DFT results

At the DFT (PBE) level, ordered Zr$_{0.25}$Ti$_{0.75}$O$_{2}$ (#65) (-2.4% isotropic strain within the (010) plane) shows a calculated smallest direct gap of 2.117 eV.
According to DFT (PBEsol), ordered W$_{0.5}$Mo$_{0.5}$O$_{3}$ (#99) (+2% isotropic strain within the (001) plane) (remark: doubtful: the gap is so narrow that the bands may be crossed or inverted) has a calculated smallest direct gap of 0.143 eV.